| Compound | System | Theory | c-axis spontaneous polarization, half the polarization change on switching [μC/cm2] |
|---|---|---|---|
| wurtzite AlN with 16.7% Ga and 16.7% Y on the cation sublattice | zero stress, single Al32Ga8Y8N48 SQS, homogeneous polarization switching via the nonpolar h-BN-like phase | r2SCAN | 120.4 |